DFT results

At the PBEsol level, a phosphorus substitutional on tellurium in ordered ZnSe0.5Te0.5 [P3m1] (1 in every 9 substituted) shows a lattice constant a of 4.086 Å, a lattice constant c of 6.787 Å, a mean distance from the doped site to its 4 nearest neighbours of 2.297 Å and a change in volume per atom of -2.329 %.